Relaxed structures from a DFT study of an N vacancy near the interface of Al2O3 on Al0.25Ga0.75N(0001)

They can include metastable forms and reference structures, such as a clean host or a free molecule. Learned potentials proposed many of the starting structures, and made any amorphous part.

A periodic cell (Al142Ga112H8N149O158, charge +2, net moment 1 μB), relaxed in HSE06:
569
Lattice="11.037 11.47 0 -11.92 11.47 0 -0.3357 -0.4538 23.5157" pbc="T T T"
N -8.431 12.354 0.016
N 3.045 12.36 0.016
N 2.533 3.991 0.109
N -0.543 4.792 0.102
N -3.644 5.496 0.074
N 0.798 10.103 0.064
N -6.343 14.647 0.05
N 5.13 14.651 0.051
N 2.085 15.472 0.118
N -0.972 16.267 0.112
N -4.077 16.964 0.073
N 0.357 21.562 0.065
N 0.353 1.683 0.203
N 4.717 6.287 0.196
N -4.566 8.594 0.188
N 6.92 8.595 0.19
N 3.949 9.339 0.246
N -0.088 13.159 0.202
N -3.198 13.87 0.155
N 8.275 13.869 0.154
N 4.264 17.762 0.206
N 1.731 7.085 0.347
N -1.453 7.846 0.327
N -7.537 9.329 0.252
N -2.369 10.924 0.329
N 9.111 10.924 0.329
N -5.389 11.634 0.32
N 6.09 11.638 0.319
N 1.289 18.553 0.281
N -1.882 19.316 0.327
Ga -1.013 2.998 0.739
Ga 2.566 10.635 0.745
Al -6.749 12.927 0.723
Al 4.728 12.934 0.723
Ga -9.738 13.637 0.712
Ga 1.738 13.657 0.718
Ga -1.449 14.484 0.746
Ga -4.572 15.188 0.682
Ga 6.897 15.189 0.682
Ga 1.205 5.211 0.753
Ga -1.921 5.997 0.794
Ga -4.951 6.765 0.776
Al 3.526 7.588 0.806
Ga 0.317 8.388 0.815
Ga -8.917 10.62 0.754
Ga -0.534 11.356 0.8
Ga -7.596 15.93 0.751
Ga 3.873 15.937 0.763
Ga 0.776 16.727 0.798
Ga -2.347 17.472 0.802
Ga -5.371 18.234 0.77
Al 3.039 19.045 0.844
Ga -0.089 19.823 0.849
Ga -0.967 22.806 0.803
Ga -2.83 9.102 0.892
Ga 8.668 9.095 0.895
Al -5.824 9.837 0.857
Al 5.671 9.844 0.851
Al -3.644 12.193 0.878
Al 7.839 12.189 0.877
N -0.968 2.972 2.703
N 4.308 4.492 2.724
N -4.963 6.8 2.736
N 6.519 6.8 2.734
N 3.419 7.568 2.722
N -5.826 9.892 2.746
N 5.655 9.893 2.745
N -8.934 10.669 2.719
N 2.545 10.669 2.719
N -6.756 12.865 2.674
N 4.722 12.864 2.673
N -9.773 13.641 2.698
N 1.705 13.64 2.699
N -1.411 14.442 2.704
N -4.528 15.197 2.688
N 6.95 15.197 2.689
N 3.866 15.962 2.727
N 2.95 19.032 2.733
N 1.23 5.286 2.753
N -1.872 6.014 2.762
N 0.378 8.317 2.799
N -2.761 9.092 2.816
N 8.72 9.092 2.815
N -0.537 11.373 2.75
N 10.943 11.373 2.75
N -3.685 12.153 2.76
N 7.795 12.154 2.758
N 0.792 16.774 2.755
N -2.312 17.485 2.761
N -0.054 19.779 2.793
Al 1.683 7.046 2.997
Ga 0.358 1.693 3.347
Ga 2.556 3.961 3.326
Ga 4.767 6.269 3.331
Ga -7.62 9.365 3.342
Ga 3.872 9.389 3.327
Al -5.424 11.652 3.334
Al 6.057 11.661 3.329
Al -8.481 12.396 3.328
Al 2.996 12.411 3.331
Ga -0.082 13.179 3.345
Ga -3.189 13.947 3.348
Ga 8.281 13.945 3.344
Ga -6.281 14.658 3.311
Ga 5.187 14.668 3.314
Ga 2.101 15.451 3.34
Ga -4.085 16.97 3.348
Ga 4.3 17.755 3.348
Ga -0.553 4.741 3.362
Ga -3.663 5.502 3.35
Ga -1.437 7.802 3.364
Ga -4.542 8.579 3.397
Ga 6.954 8.58 3.396
Ga 0.806 10.138 3.382
Ga -2.326 10.895 3.385
Ga 9.159 10.89 3.387
Ga -0.974 16.22 3.375
Al 1.234 18.515 3.371
Ga -1.854 19.277 3.377
Ga 0.362 21.584 3.393
N -5.403 11.649 5.237
N 6.074 11.654 5.234
N 0.309 1.726 5.311
N -2.706 2.477 5.307
N 2.545 3.981 5.287
N -0.562 4.71 5.333
N -3.669 5.546 5.309
N -6.689 6.314 5.307
N 4.79 6.309 5.298
N -1.453 7.832 5.325
N -7.644 9.387 5.295
N 3.83 9.391 5.286
N -10.658 10.129 5.341
N 0.824 10.132 5.335
N -2.308 10.837 5.344
N 9.167 10.841 5.343
N -8.516 12.367 5.25
N 2.956 12.363 5.252
N -0.131 13.198 5.307
N -3.14 13.945 5.311
N -6.282 14.687 5.275
N 5.197 14.685 5.275
N 2.098 15.446 5.294
N -0.995 16.178 5.337
N -4.11 17.01 5.306
N 1.219 18.506 5.271
N -1.889 19.308 5.33
N -4.5 8.561 5.351
N 6.982 8.562 5.352
Ga 2.095 2.154 5.95
Al -0.998 2.93 5.948
Ga -4.076 3.733 5.916
Ga 4.327 4.494 5.902
Ga -1.897 6.021 5.936
Al -4.96 6.805 5.908
Al 6.559 6.803 5.909
Ga -8.055 7.581 5.913
Al -2.782 9.099 5.931
Al 8.738 9.086 5.928
Ga -5.859 9.87 5.912
Ga 5.661 9.89 5.915
Al -8.932 10.625 5.922
Al 2.549 10.646 5.934
Ga 7.842 12.15 5.923
Ga -3.644 12.155 5.924
Ga -6.744 12.896 5.9
Ga 4.728 12.906 5.899
Ga 1.653 13.67 5.945
Al -1.422 14.436 5.945
Ga -4.504 15.201 5.915
Ga 3.871 15.979 5.888
Ga 0.778 16.726 5.948
Ga -2.311 17.497 5.919
Ga -0.096 19.796 5.934
Ga -0.094 -0.089 5.962
Ga 1.169 5.048 6.033
Ga 3.616 7.641 5.977
Ga 0.187 8.482 6.016
Ga -0.556 11.429 5.966
N 4.267 4.495 7.832
N -4.947 6.807 7.795
N 6.527 6.806 7.792
N -2.724 9.096 7.823
N 8.749 9.099 7.823
N -8.914 10.609 7.822
N 2.564 10.606 7.826
N -6.763 12.916 7.849
N 4.716 12.915 7.848
N 3.826 15.966 7.829
N -0.06 -0.048 7.918
N 2.057 2.231 7.92
N -0.982 2.908 7.855
N -4.043 3.7 7.867
N 1.248 5.22 7.935
N -1.863 6.011 7.867
N -8.048 7.623 7.865
N 3.43 7.62 7.867
N 0.344 8.316 7.893
N -5.895 9.877 7.858
N 5.58 9.875 7.855
N -0.499 11.418 7.918
N -3.636 12.174 7.881
N 7.84 12.175 7.88
N 1.614 13.698 7.92
N -1.422 14.375 7.855
N -4.484 15.17 7.866
N 0.807 16.697 7.923
N -2.304 17.483 7.859
N -0.096 19.787 7.882
Ga -6.726 6.299 8.414
Ga 4.775 6.279 8.436
Ga -4.526 8.618 8.442
Ga 6.964 8.62 8.443
Ga -6.285 14.697 8.445
Ga 5.18 14.707 8.44
Al -2.738 2.446 8.463
Al 2.589 3.953 8.505
Ga -0.603 4.709 8.536
Ga -3.653 5.52 8.474
Ga 1.677 7.051 8.514
Ga -1.449 7.786 8.532
Al -7.625 9.378 8.468
Al 3.859 9.399 8.486
Ga -10.671 10.093 8.538
Ga -2.29 10.888 8.507
Ga 9.194 10.885 8.502
Ga -5.421 11.661 8.504
Ga 6.058 11.668 8.506
Ga -8.522 12.385 8.516
Ga 2.954 12.404 8.515
Al -0.113 13.166 8.548
Al -3.17 13.919 8.46
Al 2.128 15.444 8.48
Ga -1.013 16.191 8.505
Ga -4.074 16.99 8.471
Ga 1.236 18.524 8.507
Ga -1.862 19.263 8.506
Al 0.328 1.685 8.551
Ga 0.814 10.12 8.562
N -2.701 2.471 10.342
N -6.708 6.278 10.332
N 4.768 6.279 10.341
N -3.144 13.941 10.341
N 2.653 3.981 10.399
N -3.667 5.537 10.418
N -4.539 8.7 10.371
N 6.937 8.699 10.372
N -7.624 9.415 10.363
N 3.852 9.412 10.368
N -2.262 10.882 10.448
N 9.215 10.884 10.445
N -6.317 14.742 10.375
N 5.162 14.74 10.373
N 2.21 15.45 10.388
N -4.111 17.007 10.415
N -1.859 19.23 10.45
N 0.303 1.684 10.496
N -0.603 4.699 10.485
N 1.693 7.028 10.467
N -1.417 7.759 10.46
N -10.628 10.044 10.5
N 0.85 10.042 10.507
N -5.46 11.678 10.462
N 6.018 11.676 10.461
N -8.554 12.364 10.48
N 2.925 12.361 10.479
N -0.138 13.151 10.494
N -1.045 16.17 10.473
N 1.253 18.499 10.477
Ga -4.076 3.714 10.921
Ga 1.235 5.199 10.905
Ga -4.514 15.186 10.921
Ga 0.793 16.672 10.891
Al 4.388 4.559 11
Ga -4.978 6.867 10.964
Ga 6.509 6.868 10.969
Ga -7.983 7.598 10.972
Ga 3.497 7.598 10.983
Ga -2.737 9.111 11.013
Ga 8.75 9.107 11.004
Al -5.887 9.909 10.989
Al 5.597 9.91 10.996
Ga -6.797 12.984 11.034
Ga 4.682 12.985 11.032
Al -1.463 14.405 11.045
Al 3.941 16.032 10.988
Ga 2.082 2.225 11.081
Al -1.023 2.926 11.055
Al -8.926 10.599 11.113
Al 2.554 10.605 11.119
Ga -3.64 12.161 11.059
Ga 7.841 12.157 11.059
Ga 1.642 13.704 11.072
Ga -0.101 19.724 11.147
Ga -1.947 6.01 11.188
Ga 0.338 8.256 11.158
Ga -11.979 11.282 11.188
Ga -0.505 11.291 11.195
Ga -2.38 17.482 11.175
H -3.595 12.178 12.597
H 7.875 12.183 12.598
O 1.161 4.996 12.726
O -4.867 7.354 12.723
O 6.605 7.356 12.726
O -6.144 9.909 12.728
O 5.326 9.911 12.73
O -4.585 14.831 12.749
O 6.895 14.835 12.749
O 0.717 16.462 12.718
O -7.591 7.48 12.77
O 3.878 7.478 12.777
O -2.398 8.954 12.826
O -7.186 13.499 12.844
O 4.296 13.49 12.844
O -7.175 16.235 12.756
O 4.299 16.23 12.75
O -2.844 20.43 12.822
O -1.075 2.981 12.873
O -8.884 10.788 12.906
O 2.589 10.782 12.907
O -1.515 14.448 12.867
O 1.875 2.435 12.994
O -2.471 6.11 13.012
O 0.245 7.869 13.046
O -0.237 10.722 12.99
O 1.435 13.899 12.989
O -2.916 17.583 13.004
O -0.202 19.343 13.045
O -0.679 22.199 12.99
Al -3.313 7.646 13.567
Al -6.226 14.852 13.634
Al 5.251 14.85 13.63
Al -3.754 19.119 13.563
Al 0.506 3.569 13.679
Al -6.148 8.295 13.696
Al 5.329 8.299 13.702
Al 0.067 15.039 13.67
Al -2.727 2.849 13.759
Al 4.002 6.039 13.807
Al 0.843 6.373 13.799
Al -7.311 10.735 13.836
Al 4.16 10.741 13.842
Al -3.162 14.318 13.752
Al 3.559 17.511 13.796
Al 0.399 17.842 13.787
Al -0.897 9.191 13.958
Al -8.595 13.632 13.99
Al 2.884 13.629 13.985
Al -1.337 20.663 13.95
Al 1.142 11.149 14.194
Al -10.335 11.151 14.194
O -0.36 5.348 14.598
O -3.223 12.747 14.621
O 8.259 12.745 14.622
O -0.804 16.819 14.591
O 1.976 17.639 14.645
O 2.418 6.168 14.656
Al -2.141 5.703 14.803
O -4.501 8.561 14.756
O 6.974 8.565 14.755
O -6.368 11.873 14.813
O 5.114 11.871 14.817
O -7.765 15 14.848
O 3.718 14.991 14.844
Al -2.584 17.174 14.794
O -6.364 6.78 14.91
O 5.112 6.786 14.916
O -7.225 9.306 14.866
O 4.247 9.308 14.868
O -1.871 7.598 14.99
O 2.672 12.144 14.985
O -8.812 12.153 14.992
O -2.321 19.07 14.986
O 0.45 0.796 15.075
O -2.447 3.954 15.057
O 0.747 9.638 15.123
O -1.994 10.193 15.119
O 9.487 10.194 15.116
O 0.006 12.263 15.071
O -5.22 14.381 15.084
O 6.266 14.379 15.079
O -2.892 15.425 15.05
O 0.308 21.112 15.121
Al -1.747 11.916 15.265
Al 9.735 11.916 15.265
O 0.847 3.351 15.409
Al -4.867 12.553 15.435
Al 6.615 12.551 15.436
O 0.405 14.819 15.4
O -3.947 5.853 15.534
O -4.393 17.323 15.53
Al -3.464 9.543 15.844
Al 8.017 9.543 15.841
Al -4.962 7.238 16.008
Al 6.521 7.241 16.011
Al -3.972 4.138 16.184
Al -4.412 15.61 16.182
Al -0.113 4.741 16.335
Al -0.556 16.211 16.328
Al 2.365 6.347 16.427
O -4.199 11.012 16.408
O 7.282 11.011 16.409
Al -7.396 12.22 16.353
Al 4.086 12.221 16.355
Al 1.921 17.817 16.416
Al 0.555 1.931 16.563
Al -7.444 9.027 16.555
Al 4.036 9.028 16.556
Al 0.111 13.402 16.559
Al -7.563 15.326 16.592
Al 3.913 15.326 16.586
O -8.958 8.098 16.729
O 2.522 8.098 16.736
O -1.162 1.292 16.783
O -1.724 5.689 16.824
Al 0.993 9.102 16.774
O -1.605 12.758 16.782
O -2.168 17.158 16.815
Al 0.55 20.572 16.77
O 0.746 6.145 16.866
Al -1.829 7.469 16.912
O 0.303 17.615 16.858
Al -2.271 18.938 16.908
O -3.483 8.173 16.982
O -5.763 12.803 17.034
O 5.72 12.804 17.034
O -3.928 19.642 16.979
O -8.1 13.731 17.133
O 3.38 13.73 17.13
O -6.164 7.944 17.222
O 5.313 7.945 17.227
O -5.987 15.888 17.231
O 5.492 15.884 17.226
O 3.272 5.109 17.301
O -0.668 8.771 17.306
O -7.522 10.658 17.298
O 3.957 10.658 17.3
O 2.83 16.58 17.288
O -1.112 20.244 17.301
O -0.2 3.419 17.566
O -0.643 14.885 17.555
O -2.985 3.706 17.673
O -3.427 15.175 17.669
Al -4.753 11.756 17.93
Al 6.728 11.754 17.93
Al -1.868 2.385 17.958
O -10.406 12.808 18.014
O 1.074 12.802 18.001
Al -2.307 13.857 17.953
O -9.915 9.803 18.36
O 1.565 9.802 18.363
Al -2.399 5.243 18.564
Al -2.837 16.715 18.558
O -3.43 12.573 18.65
O 8.048 12.573 18.652
Al -8.661 13.697 18.807
Al 2.815 13.703 18.804
O -1.75 7.102 18.87
Al -6.415 7.583 18.943
Al 5.066 7.585 18.947
O -2.194 18.577 18.86
Al -1.195 9.219 18.972
Al -6.029 16.015 19.048
Al 5.442 16.016 19.044
Al -1.638 20.684 18.971
O -5.575 10.704 19.087
O 5.903 10.705 19.088
Al -10.398 11.382 19.103
Al 1.082 11.386 19.098
O 2.109 3.589 19.239
Al 2.925 5.221 19.244
O -2.791 10.016 19.23
O 8.685 10.017 19.227
Al -7.393 10.566 19.21
Al 4.085 10.573 19.21
O -0.631 10.928 19.184
O 1.663 15.062 19.22
Al 2.481 16.692 19.241
O -1.075 22.397 19.182
Al 0.279 3.352 19.341
O 4.648 5.922 19.319
O -7.74 8.73 19.265
O 3.74 8.732 19.279
Al -0.165 14.833 19.337
O 4.205 17.39 19.303
O 1.679 6.563 19.361
O 1.238 18.033 19.354
O -0.928 2.062 19.488
O -0.843 4.833 19.533
Al 1.941 8.367 19.526
O -8.522 11.991 19.473
O 2.953 11.996 19.473
O -1.367 13.535 19.482
O -7.135 14.665 19.529
O 4.341 14.665 19.528
O -1.28 16.309 19.508
Al 1.499 19.836 19.523
O -3.958 5.118 19.577
Al -2.074 11.866 19.567
Al 9.402 11.861 19.568
O -4.394 16.589 19.576
Al -0.185 6.575 19.7
Al -4.372 9.604 19.726
Al 7.107 9.605 19.728
Al -0.628 18.044 19.694
O -4.993 8.015 19.813
O 6.487 8.016 19.816
O 0.114 8.434 19.96
O -0.329 19.9 19.957
O -10.339 11.122 21.02
O 1.141 11.122 21.02
O 0.54 3.516 21.228
O 3.036 5.043 21.181
O -7.497 10.526 21.192
O 3.981 10.536 21.191
O -5.212 13.462 21.23
O 6.257 13.465 21.231
O 0.099 14.992 21.221
O 2.595 16.511 21.174
O -9.438 8.585 21.345
O -2.632 11.998 21.295
O 8.841 11.997 21.295
O 2.04 8.581 21.354
O -8.51 13.666 21.432
O 2.96 13.673 21.432
Al -6.698 14.319 21.403
Al 4.771 14.326 21.405
O -6.129 16.14 21.427
O 5.339 16.146 21.43
O -2.564 3.763 21.479
Al -3.905 5.041 21.507
O -0.662 6.295 21.471
O -4.249 9.671 21.5
O 7.227 9.674 21.501
Al -8.737 11.838 21.54
Al 2.738 11.849 21.539
O -2.994 15.234 21.479
Al -4.333 16.512 21.506
O -1.111 17.758 21.459
O -3.473 6.837 21.611
O -6.664 7.555 21.603
O 4.818 7.558 21.608
O -1.46 9.195 21.636
Al 0.467 9.521 21.614
O -3.91 18.309 21.612
O -1.902 20.665 21.631
Al 0.027 20.985 21.625
Al 2.24 3.545 21.725
Al -0.903 4.463 21.673
Al 1.792 15.026 21.744
Al -1.334 15.935 21.701
Al 4.472 5.808 21.832
Al -4.867 7.99 21.752
Al 6.621 7.991 21.753
Al -3.595 13.507 21.771
Al 7.875 13.503 21.769
Al -7.817 8.919 21.898
Al 3.668 8.927 21.883
Al 4.016 17.281 21.851
Al -1.866 7.459 22.006
Al -2.74 10.394 22.02
Al 8.742 10.392 22.022
Al -2.297 18.928 22.014
H 0.01 1.205 22.698
H -0.431 12.686 22.698
H 1.362 6.66 22.84
H -5.697 11.16 22.812
H 5.783 11.168 22.811
H 0.923 18.124 22.778
